Computed values

We ran GGA-PBEsol on the BaAg₂TiSe₄ (0 0 1) surface [No. 23] (4.2 Å film) and found that its surface energy per unit area is 0.29 J/m^2. We ran r²SCAN on TaNbMo₂Ir₄Si₄ [No. 6] (remark: doubtful) and found that its atomic volume is 14.5 Å^3/atom. We ran optB86b-vdW on the point defect N(O) in low quartz (silica) (1 in 18) and found that its cell spin magnetic moment is 1 μB and its largest on-site spin moment is 0.538 μB. When the point defect Zn(Mn) in gamma-HMnO₂ [No. 14] (25% Zn) is calculated with HSE (remark: not the ground state; doubtful), the computed width of the largest electronic gap close to EF is 0.704 eV. We ran r²SCAN on the antifluorite lithium oxide (1 1 1) surface (15.9 Å film) and found that its electron affinity is 0.70 eV. We ran DFT-LDA on the R8 germanium (112̄0) surface (12.5 Å film, hydrogen-capped) (remark: doubtful: it includes the strain energy of another functional's geometry) and found that its surface energy referenced to the bulk and molecular H₂ is 0.163 J/m^2. We ran GGA-PBEsol on Zr2Ni2In [P4/mbm] and found that its computed bandgap is 0.00 eV. When the Pb₂Si₃C₅ (1 0 0) surface [No. 5] (7.5 Å film) is calculated with PET-OMat-S (machine-learned potential), the surface energy per unit area is 1.28 J/m^2.